Simulation summary

formula & space group & functional & result \\
\hline
In₂PbI₂Cl₂ & C2/m, no. 12 & r²SCAN+rVV10 & nearest-neighbour Pb–Cl distance 2.90 Å; nearest-neighbour Pb–I distance 3.20 Å; nearest-neighbour In–I distance 3.27 Å \\
FePbLi₄O₆ & C2, no. 5 & r²SCAN+U & Pb 6s electron count per atom (filled states) 0.9; barycentre of the filled part of the Pb 6s band referenced to the valence band edge E_v -7.43 eV; Pb 6p electron count per atom (filled states) 0.9; barycentre of the filled part of the Pb 6p band referenced to the valence band edge E_v -3.97 eV; Fe 3d electron count per atom (filled states) 5.6; barycentre of the filled part of the Fe 3d band referenced to the valence band edge E_v -5.80 eV \\
GaNpO₆H₂ & P-1, no. 2 & r²SCAN & electric field gradient V_zz at H 3.98 ×10²¹ V/m²; hydrogen electric field gradient (EFG) asymmetry parameter 0.09; H quadrupolar coupling constant C_Q (absolute value) 0.275 MHz; H NQR frequency ν_NQR (highest line) 0.212 MHz \\
Fe₈MnZr₃ & R3m, no. 160 & r²SCAN with spin–orbit coupling & magneto-crystalline anisotropy energy density K_MCA -0.097 MJ/m³; E_MCA -0.012 meV per magnetic atom; spin-only magnetisation 1.28 T \\
AgTaSc & P4/nmm, no. 129 & r²SCAN & d_NN(Ta–Ta) 2.76 Å; nearest-neighbour Sc–Ag distance 2.90 Å \\
Sr₄SbBr₅ & Immm, no. 71 & r²SCAN+rVV10 & formation enthalpy -2.12 eV per atom \\
Au2Zn2Ga & Pmmn & r²SCAN & color coordinate L* 87; CIELAB a* 4; b* (CIELAB color) 7; C*_ab 8 \\
Sc2RhSi3 & Cm & r²SCAN & formation enthalpy -0.83 eV per atom \\